First-principles data

We ran r2SCAN+rVV10 on NaCl-type zirconium monoarsenide (no spin) and found that its mass density is 6.84 g/cm^3, its cohesive energy of the solid is 5.81 eV per atom and its density of states at the Fermi energy is 0.497 per eV per atom.